{"formula": "Mg2HfZr3In6 intermetallic", "sg": "I4mm, tetragonal", "case": "under an applied pressure of 3 GPa", "xc": "r2SCAN meta-GGA", "electronic DOS in a window of about ±0.4 eV centered on the Fermi energy [states/eV per atom]": 0.475}
{"formula": "zirconium molybdenum vanadium nitride ZrMo4VN6", "sg": "R3, rhombohedral", "case": "constrained to the ZrNb4VN6 lattice", "xc": "GGA-PBEsol", "electronic DOS in a window of about ±0.4 eV centered on the Fermi energy [states/eV per atom]": 0.588}